First-principles data

r2SCAN + T-matrix and Boltzmann transport run on 3C-SiC [F-43m], platinum-for-carbon substitution (PtC), q = +2, n_def = 1 × 10²⁰ cm⁻³, no scattering by free carriers (remark: this method missed its lab check on dopants that give free carriers; the defect's scattering is probably a little low) finished: lattice thermal conductivity κ_L at 200 K = 195 W/mK, lattice thermal conductivity κ_L at 400 K = 142 W/mK, lattice thermal conductivity κ_L at 600 K = 110 W/mK